{"formula": "monoclinic HfO2", "case": "vacancy–Nb defect pair (Vac(O)–Nb(Hf)), O site surrounded by 4 Hf atoms averaging 2.20 Å away, m_tot(q = 0) = 1 μB, m_tot(q = -1) = 2 μB", "xc": "HISS", "remark": "this method missed its lab check", "transition level above valence band (0/-1) [eV]": 5.17, "transition level below conduction band (0/-1) [eV]": 1.41}
{"formula": "3C-SiC", "sg": "F-43m, cubic", "case": "Ta interstitial defect", "xc": "DD-RSH-CAM", "remark": "a lower state may be missing; spin-orbit coupling matters here, and is left out; less sure for a partly filled d or f shell; a charge may not be stable; this method missed its lab check", "transition level above valence band (+4/+3) [eV]": 0.69, "transition level below conduction band (+4/+3) [eV]": 1.75}